Calculated properties

Formula	Symmetry	System	Method	Remark	Electron affinity [eV]
Al4PAs2Sb	I-42m	(100) surface, 8.6 Å film	DFT-r2SCAN	-	4.79
EuCl2	Pnma	(010) surface, 8.8 Å film	DFT-PBEsol	-	2.53
Ba<sub>2</sub>TeH<sub>2</sub>(101) surface	I4/mmm, No. 139	12.4 Å film	DFT-HSE06	-	0.71
Zn<sub>2</sub>HgBeS<sub>4</sub>(11-20) surface	R3m, No. 160	5.6 Å film	DFT-r2SCAN	-	3.86
V<sub>2</sub>CuO<sub>6</sub>(110) surface	P-1, No. 2	12.8 Å film	DFT-HSE06	-	6.06
Pt<sub>4</sub>S<sub>2</sub>Se<sub>3</sub>Te<sub>3</sub>	Cm, No. 8	atomically thin sheet, 1 layer	HSE06+D3(BJ)	doubtful: this k-mesh is coarse for a metal	3.97
RhCoLa<sub>2</sub>O<sub>6</sub>(11-20) surface	R-3, No. 148	5.6 Å film	HISS	doubtful: this k-mesh is coarse for a metal	4.15
LaSbO<sub>4</sub>(001) surface	I4<sub>1</sub>/a, No. 88	8.7 Å film	optB88-vdW	-	4.08
InMg<sub>2</sub>NaSe<sub>4</sub>(100) surface	I-42m, No. 121	12.5 Å film	DFT-HSE06	-	4.02
SnZnSSe	P3m1	sheet, 2 layers	DFT-HSE06	doubtful	3.70
InGa2Te3	Cm	sheet, 1 layer	r²SCAN+rVV10	-	3.52
BiSbSe<sub>3</sub>	Pmn2<sub>1</sub>, No. 31	atomically thin sheet, 2 layers	SG4	-	4.37
Cs2PbBr4	C2/m	(100) surface, 12.5 Å film	TASK	-	1.15
Ta<sub>2</sub>MnF<sub>12</sub>	-	atomically thin sheet	optB88-vdW	-	4.52
CdGeTeO<sub>6</sub>(11-20) surface	P312, No. 149	7.6 Å film	mBEEF	-	6.53
AgP<sub>2</sub>BiSe<sub>6</sub>	R-3, No. 148	atomically thin sheet, 2 layers	rev-vdW-DF2	-	4.40
ZrSrO<sub>3</sub>(001) surface	C2/c, No. 15	11.1 Å film	HSE12	-	1.30
Te<sub>2</sub>As<sub>2</sub>S	R-3m, No. 166	atomically thin sheet, 1 layer	rVV10	-	4.28
HfSrP<sub>2</sub>(11-20) surface	R3m, No. 160	9.6 Å film	HISS	-	3.26
SnCaSr(110) surface	F-43m, No. 216	8.2 Å film	TASK	-	1.89
GaCsCl<sub>3</sub>(010) surface	P-1, No. 2	6.6 Å film	DFT-r2SCAN	-	1.62
Rb2PBr5	I4mm	(100) surface, 7.7 Å film	WC	-	3.00
ZnCd<sub>4</sub>S<sub>4</sub>Te(100) surface	I-4m2, No. 119	6.2 Å film	DFT-PBEsol	-	4.06
Cs2SrMnBr6	P-3m1	(10-10) surface, 20.0 Å film	SOGGA	-	2.79